Simulation summary

ωB97M-V//r²SCAN+rVV10 gives the reaction Ni(acac)* + Cl* → Ni vacancy + NiCl(acac)(g) at a top Ni atom (originally bonded to 5 Cl) on NiCl2 (10-14) (1.44 nm² cell) (remark: not checked against measurements) an etch product desorption energy of 3.05 eV.
r²SCAN+rVV10 predicts that the reaction Co(hfac)2* → Co vacancy + Co(hfac)2(g) at a top Co atom (originally bonded to 5 Cl) on CoCl2 (10-14) (1.49 nm² cell) (remark: not checked against measurements; another spin state is close in energy; crowded by its periodic images) has an etch product desorption energy of 1.63 eV.
rev-vdW-DF2//r²SCAN+rVV10 gives the reaction Zr(HCOO)* + 3 F* → Zr vacancy + ZrF3(HCOO)(g) at a top Zr atom (originally bonded to 6 F) on (100) crystal plane of beta-phase ZrF4, as a surface (1.54 nm² cell) (remark: not checked against measurements) an etch product desorption energy of 3.18 eV.
r²SCAN+rVV10 predicts that the reaction Al(NMe2)* + 2 F* → Al vacancy + AlF2(NMe2)(g) at a top Al atom (originally bonded to 2 O and 2 F) on amorphous Al2O3 with 7.2 F per nm² (1.11 nm² cell) (remark: not checked against measurements; one patch of a glass that a learned potential made; the surface is metastable, as it has a lower form) has an etch product desorption energy of 3.22 eV.
rev-vdW-DF2//r²SCAN+rVV10 gives the reaction Ti(CH3)4* → Ti vacancy + Ti(CH3)4(g) at a top Ti atom (originally bonded to 4 O and 2 F) on fluorinated anatase TiO2(101) surface bearing 10.3 F per nm² (1.16 nm² cell) (remark: not checked against measurements; a state may be metastable) an etch product desorption energy of 1.60 eV.
ωB97M-V//r²SCAN+rVV10 predicts that the reaction Zn(acac)2* + 2 H* (on O) → Zn vacancy holding 2 H + Zn(acac)2(g) at a top Zn atom (originally bonded to 3 O) on bare (10-10) face of hexagonal wurtzite ZnO (1.34 nm² cell) (remark: not checked against measurements; a state may be metastable; crowded by its periodic images) has an etch product desorption energy of 3.30 eV.
RPBE//r²SCAN+rVV10 predicts that the reaction Hf(SCH3)2* + 2 F* → Hf vacancy + HfF2(SCH3)2(g) at a top Hf atom (originally bonded to 6 F) on HfF4 (100) (1.52 nm² cell) (remark: not checked against measurements; a state may be metastable) has an etch product desorption energy of 0.79 eV.
HSE06-D3(BJ)//r²SCAN+rVV10 predicts that the reaction AlH* + 2 F* → Al vacancy + AlHF2(g) at a top Al atom (originally bonded to 5 F) on AlF3 (amorphous) (1.39 nm² cell) (remark: not checked against measurements; one site of one small amorphous model) has an etch product desorption energy of 3.76 eV.
HSE06-D3(BJ)//r²SCAN+rVV10 gives the reaction Fe(PMe3)* + 2 Cl* → Fe vacancy + FeCl2(PMe3)(g) at a top Fe atom (originally bonded to 5 Cl) on FeCl2 (10-14) (1.50 nm² cell) (remark: not checked against measurements; includes a rearrangement of the surface; the vacancy's form may be peculiar to r2SCAN+rVV10) an etch product desorption energy of 3.52 eV.
HSE06-D3(BJ)//r²SCAN+rVV10 predicts that the reaction In(OCH3)* + 2 F* → In vacancy + InF2(OCH3)(g) at a top In atom (originally bonded to 3 O and 3 F) on fluorinated bixbyite In2O3(111), with 3.4 F per nm² (1.78 nm² cell) (remark: not checked against measurements) has an etch product desorption energy of 6.46 eV.
r²SCAN+rVV10 gives the reaction La(TMEDA)* + 3 F* → La vacancy + LaF3(TMEDA)(g) (TMEDA = tetramethylethylenediamine) at a top La atom (originally bonded to 9 F) on LaF3 (0001) (1.33 nm² cell) (remark: not checked against measurements) an etch product desorption energy of 5.85 eV.
HSE06-D3(BJ)//r²SCAN+rVV10 predicts that the reaction Hf(hfac)* + 3 F* → Hf vacancy + HfF3(hfac)(g) at a top Hf atom (originally bonded to 5 F and 1 O) on amorphous HfO2 with 6.7 F/nm² (1.19 nm² cell) (remark: not checked against measurements; a state may be metastable; one patch of a glass that a learned potential made; the surface is metastable, as it has a lower form) has an etch product desorption energy of 4.34 eV.
RPBE//r²SCAN+rVV10 predicts that the reaction Hf(CO)2* + 4 F* → Hf vacancy + HfF4(CO)2(g) at a top Hf atom (originally bonded to 6 F) on HfF4 (100) (1.52 nm² cell) (remark: not checked against measurements) has an etch product desorption energy of 0.20 eV.
rev-vdW-DF2//r²SCAN+rVV10 predicts that the reaction Ga(DME)* + 3 F* → Ga vacancy + GaF3(DME)(g) (DME = 1,2-dimethoxyethane) at a top Ga atom (originally bonded to 3 F and 2 O) on F-terminated β-Ga2O3(010) (11.6 F/nm²) (1.37 nm² cell) (remark: not checked against measurements; the surface is metastable, as it has a lower form) has an etch product desorption energy of 4.43 eV.
RPBE//r²SCAN+rVV10 predicts that the reaction Ir(HCOO)* → Ir(HCOO)(g) at the added Ir atom (originally bonded to 3 Ir) on Ir(111) with an adatom (1.59 nm² cell) (remark: not checked against measurements; another spin state is close in energy) has an etch product desorption energy of 4.89 eV.
rev-vdW-DF2//r²SCAN+rVV10 gives the reaction Y(NH3)2* + 3 F* → Y vacancy + YF3(NH3)2(g) at a top Y atom (originally bonded to 8 F) on YF3 (010) (1.66 nm² cell) (remark: not checked against measurements; a state may be metastable) an etch product desorption energy of 3.78 eV.
r²SCAN+rVV10 gives the reaction Ga* + 3 F* → GaF3(g) at the added Ga atom (originally bonded to 6 F) on GaF3(01-12) with one added GaF3 unit (2.01 nm² cell) (remark: not checked against measurements) an etch product desorption energy of 3.00 eV.
RPBE//r²SCAN+rVV10 gives the reaction Al(OCH3)2* + F* → Al vacancy + AlF(OCH3)2(g) at a top Al atom (originally bonded to 4 F and 2 O) on AlOF (amorphous) (in a rebuilt form of the surface, 1.39 nm² cell) (remark: not checked against measurements; one site of one small amorphous model) an etch product desorption energy of 3.62 eV.
r²SCAN+rVV10 predicts that the reaction Li(CO)* + F* → Li vacancy + LiF(CO)(g) at a top Li atom (originally bonded to 5 F) on LiF(100) (1.18 nm² cell) (remark: not checked against measurements) has an etch product desorption energy of 3.94 eV.
ωB97M-V//r²SCAN+rVV10 gives the reaction Zr(hfac)* + 3 F* → Zr vacancy + ZrF3(hfac)(g) at a top Zr atom (originally bonded to already come out onto the surface, 6.4 Å from its site, and has 6 F) on F-covered monoclinic ZrO2(-111), 18.0 F atoms/nm² (in a rebuilt form of the surface, 1.33 nm² cell) (remark: not checked against measurements; the surface has many rebuilt forms, and lower ones may exist; the surface is metastable, as it has a lower form) an etch product desorption energy of 3.09 eV.
RPBE//r²SCAN+rVV10 gives the reaction Mg(CH3COO)2* + 2 H* (on O) → Mg vacancy holding 2 H + Mg(CH3COO)2(g) at a top Mg atom (originally bonded to 5 O) on MgO(100) at zero adsorbate coverage (1.41 nm² cell) (remark: not checked against measurements; a state may be metastable) an etch product desorption energy of 1.29 eV.
RPBE//r²SCAN+rVV10 predicts that the reaction Hf(acac)2* + 2 F* → Hf vacancy + HfF2(acac)2(g) at a top Hf atom (originally bonded to already come out onto the surface, 6.3 Å from its site, and has 6 F) on F-covered monoclinic HfO2(-111), 18.3 F atoms/nm² (in a rebuilt form of the surface, 1.31 nm² cell) (remark: not checked against measurements; the surface has many rebuilt forms, and lower ones may exist; the surface is metastable, as it has a lower form) has an etch product desorption energy of 0.50 eV.
rev-vdW-DF2//r²SCAN+rVV10 gives the reaction Ca(acac)* + F* → Ca vacancy + CaF(acac)(g) at a top Ca atom (originally bonded to 7 F) on CaF2 (111) (1.52 nm² cell) (remark: not checked against measurements) an etch product desorption energy of 4.84 eV.